4H-SiC, Pt-on-Si substitution (Pt_Si), 4H polytype, charge +1, spin 1/2, on the hexagonal site of Si, about Cs symmetry, nucleus: Pt with 4 C at 2.01 to 2.07 Å, part of the defect and with the most spin by r2SCAN on HSE06 geometries → spin density integrated over the atom's Voronoi cell 0.296 electrons
monoclinic HfO2 (space group #14), complex formed by a W-on-Hf substitution and H at an interstitial site (W_Hf–H_i), charge 0, spin 1/2, about C1 symmetry, nucleus: Hf with 7 O at 2.06 to 2.25 Å, 3.5 Å from the atom with the most spin by r2SCAN on HSE06 geometries → spin density integrated over the atom's Voronoi cell 0.003 electrons